Simulation summary

Measurements on Zn3P2 (tetragonal, P42/nmc) at ambient pressure find a band gap of 1.5 eV (direct). PW91 gives zinc phosphide (Zn₃P₂) (space group Pn3̄m) (at 4 GPa) a calculated bandgap of 0.00 eV.